Compound; Symmetry; Theory; Result
BaLa2Au6; P6/mmm; DFT (r2SCAN); "C11 123 GPa; C12 105 GPa; C13 44.8 GPa; C33 74.5 GPa; C44 17.1 GPa"
CuPdS2; Pmna; DFT (r2SCAN); "nearest-neighbour Cu–S distance 2.29 angstrom; nearest-neighbour Pd–S distance 2.33 angstrom"
AgMoO3F; P2_1/m; r²SCAN shifted to the HSE06 gap; "refractive index extrapolated to infinite wavelength 2.24; electronic contribution to the dielectric constant 5.00; real part of the complex refractive index at 589 nm 2.39; optical birefringence (λ → ∞) 0.290; Δn at 589 nm 0.436; Abbe no. 8.6"
Rb4K2BiAs; P-6m2; r²SCAN+rVV10; "avg. Bader vol. (Rb) 35.4 Å³; avg. Bader vol. (K) 28.2 Å³; avg. Bader vol. (Bi) 80.2 Å³; avg. Bader vol. (As) 69.2 Å³"
CeS3; Cmcm; r²SCAN+rVV10; "number of 5d electrons per cerium atom in filled states 2.2; number of 4f electrons per cerium atom in filled states 1.0; band center ε_4f − E_VBM of occupied Ce states -1.19 eV; number of 3p electrons per sulfur atom in filled states 4.3; band center ε_3p − E_VBM of occupied S states -2.63 eV"
La3NiIr2Zn3; P-62m; DFT (r2SCAN); "C11 81.4 GPa; C12 79.2 GPa; C13 80.5 GPa; C33 144 GPa; C44 42.9 GPa"
Ti3BBi; Cmcm; DFT (r2SCAN); "Vzz at the B nucleus 0.23 ×10²¹ V/m²; B quadrupolar asymmetry parameter ηQ 0.01; magnitude of the B quadrupole coupling constant 0.229 MHz; highest nuclear quadrupole resonance frequency of boron 0.114 MHz; Vzz at the Bi nucleus -24.3 ×10²¹ V/m²; Bi quadrupolar asymmetry parameter ηQ 0.90"
Mg2Ga3; P4/mbm; DFT (r2SCAN); atomic volume 19 Å³/atom
YBiSiO5; Pbca; r²SCAN shifted to the HSE06 gap + SOC; "refractive index at 589 nm for light polarized along a 2.05; refractive index at 589 nm for light polarized along b 2.04; n (E ∥ c, λ = 589 nm) 2.03"
Sr3O2(PO4); Cmc21; DFT (r2SCAN); "shear modulus of elasticity 27.5 GPa; Young's modulus of elasticity 71.7 GPa; Poisson's ratio 0.30; density ρ 4.03 g/cm^3; bulk modulus (K) 59.0 GPa; universal anisotropy 0.85"
La3Ni2Sn4; C2/m; DFT (r2SCAN); "average La Bader charge 1.38 e; average Ni Bader charge -0.52 e; average Sn Bader charge -0.78 e"
Cs2NbOCl5; I4mm; hybrid DFT (HSE06); calculated E_gap 3.3 eV
BaY2Si3O10; P21/m; DFT (r2SCAN); "average Ba Bader charge 1.67 e; average Y Bader charge 2.30 e; average Si Bader charge 3.32 e; average O Bader charge -1.62 e"
Ag2SbTeSe2; Cmc2_1; r²SCAN+rVV10; "avg. Bader vol. (Ag) 24.0 Å³; avg. Bader vol. (Sb) 29.1 Å³; avg. Bader vol. (Te) 39.9 Å³; avg. Bader vol. (Se) 30.8 Å³"
PbTaF7; P21/m; DFT (r2SCAN); "band gap pressure coefficient -57.8 meV/GPa; calculated dE_g/d ln V 3.16 eV; calculated direct band gap deformation potential ∂Eg,dir/∂ln V 3.19 eV; bulk modulus (K) 54.7 GPa"
CsNaWF6; P-31c; r²SCAN+U; "nearest-neighbour W–F distance 1.98 angstrom; nearest-neighbour Na–F distance 2.32 angstrom; nearest-neighbour Cs–F distance 2.99 angstrom"